First-principles data

Q: What does hybrid DFT (HSE06) give for interstitial Mo in wurtzite GaN (P63mc) (charge +3, spin 3/2, about Cs symmetry, nucleus: Ga with 4 N at 1.93 to 2.00 Å, 3.68 Å from the atom with the most spin, mean of 2 alike)?
A: The CQ(⁶⁹Ga) is 15.7 MHz, the η is 0.27, the integrated spin magnetization in the atom's Voronoi volume is 0.009 electrons, the spin-up minus spin-down s occupation in the atom's PAW sphere is 0.003 electrons, the atomic p spin population ρp (PAW sphere) is 0.005 electrons and the integrated d spin density inside the atomic PAW sphere is 0.002 electrons.

Task: estimate the r2SCAN on HSE06 geometries result for technetium at the gallium position in beta-Ga2O3 (C2/m, No. 12) (charge +1, spin 3/2, on the Ga site with 6 O at a mean 2.00 Å, about Cs symmetry, nucleus: Ga with 6 O at 1.91 to 2.13 Å, 3.14 Å from the atom with the most spin, mean of 2 alike).
Answer: CQ(⁶⁹Ga) 11.2 MHz and integrated spin magnetization in the atom's Voronoi volume 0.007 electrons